DFT results

## clean (111) surface of germanium in its 2×2 adatom reconstruction, reaction SiHCl3(g) → SiCl3* + H* (dissociative adsorption; SiCl3 goes to the Ge rest atom and H to the Ge adatom) at an adatom and the nearest rest atom (bare Ge and bare Ge), 1.66 nm² cell
RPBE//r2SCAN+rVV10 results
remark: r2SCAN+rVV10 missed its lab check on barriers
activation energy from the adsorbed state: 0.82 eV
relative energy of the transition state (zero = separated reactants): 1.03 eV
reverse activation energy: 0.25 eV
ΔE‡_overall, largest rise from any state to a subsequent one: 1.03 eV

## a-SiO₂ slab with a trimethylsilyloxy surface density of 2.1/nm² and a surface OH density of 2.1/nm², etch step (*O)3Si(OSi(CH3)3) + H2O(g) → (*O)2Si(OH)(OSi(CH3)3) + *OH (H2O breaking the Si-O back bond), at the Si that starts bonded to O at 1.59, O at 1.61, O at 1.65 and O at 1.65 Å, whose 1.65 Å bond breaks, 1.45 nm² cell
r2SCAN+rVV10 results
remark: this method missed its lab check on barriers; one patch of a glass that a learned potential made; one site of one small amorphous model
activation energy from the adsorbed state: 1.15 eV
transition state energy ETS referenced to the free reactants: 0.78 eV
reverse activation energy: 1.92 eV